Simulation summary

- calcium thiogallate in I-4, No. 82: r2SCAN density 3.14 g/cm³, cohesive energy 4.07 eV/atom
- lithium bismuthate in R-3, No. 148: r2SCAN, of the electrons alone refractive index 2.116, birefringence 0.299
- SiI in P6_3/mmc, No. 194: r2SCAN mean electron effective mass 0.33 m_e
- Y2CBr2 in P-3m1, No. 164: G0W0 from r2SCAN (with r2SCAN's spin-orbit coupling added) computed least direct gap by G0W0 with spin-orbit coupling 1.79 eV, computed excess of the least direct gap over the band gap by G0W0 with spin-orbit coupling 0.05 eV